the (100) orthorhombic ordered Sr2Mg0.5Zn0.5N2 surface in Cmmm, orthorhombic (film thickness 5.4 Å) was studied in HSE06@PBE, where its ionization potential (IP) equals 3.71 eV.
Within DFT-LDA, the (11-20) trigonal GaAlNP surface in P3m1, trigonal (film thickness 5.3 Å) is found to have an ionization potential (IP) of 5.61 eV.
Within DFT (PBE), the (100) t-ZrO2 surface (film thickness 5.4 Å) is found to have an ionization potential (IP) of 4.95 eV.
Within PBE+D3(BJ), a two-dimensional structure of monoclinic ordered Sb2S1.5Se1.5 in P2/m, monoclinic (N = 2 layers) is found to have an ionization potential (IP) of 5.29 eV.
Within rev-vdW-DF2, a two-dimensional structure of monoclinic GeBiSbTe4 in Cm, monoclinic (1-layer-thick film) (remark: doubtful) is found to have an ionization potential (IP) of 5.41 eV.
the (11-20) trigonal ordered Ga0.5Al0.5As surface in P3m1, trigonal (film thickness 4.0 Å) was studied in DFT-LDA, where its ionization potential (IP) equals 5.65 eV.
The (110) surface of chalcopyrite AgAlSe2 in I-42d (4.3 Å film) was studied in DFT (PBE), where its ionization potential (IP) equals 6.14 eV.
Within DFT (PBE), a sheet of ZrV2O6H2 is found to have an ionization potential (IP) of 7.81 eV.
Within DFT (PBEsol), the (11-20) 3R-CuGaO2 surface (film thickness 7.4 Å) is found to have an ionization potential (IP) of 4.74 eV.
A two-dimensional structure of rhombohedral LaYGeI2 in R3m, rhombohedral (1-layer-thick film) was studied in HSE06 hybrid DFT (remark: doubtful), where its ionization potential (IP) equals 5.08 eV.
Within HSE06@PBE, the (10-10) surface of wurtzite AlAs in P63mc (10.5 Å film) is found to have an ionization potential (IP) of 5.75 eV. As measured, AlAs (F-43m) has an ionisation energy of 6 eV.
Within DFT (PBE), the (100) tetragonal Pb4SnSe5 surface in I4/mmm, tetragonal (film thickness 4.3 Å) is found to have an ionization potential (IP) of 4.52 eV.
Within DFT (PBEsol), the (110) surface of Mn2V2O7 in C2/m (5.0 Å film) is found to have an ionization potential (IP) of 5.83 eV. Experimentally, Mn2V2O7 (phase not stated) has an ionisation energy of 5.5 eV (film, UPS).
A two-dimensional structure of trigonal MoSeTe in P-3m1, trigonal (N = 4 layers) was studied in DFT-LDA, where its ionization potential (IP) equals 5.09 eV.
A sheet of Hf4ZrSe10 in C2/m (2 layers) was studied in r2SCAN+rVV10, where its ionization potential (IP) equals 5.90 eV.
The (010) surface of SiO2 in Cc (12.8 Å film) was studied in HSE06@PBE, where its ionization potential (IP) equals 7.66 eV. When SiO2 (amorphous) is measured, the ionisation energy is 9.4 eV.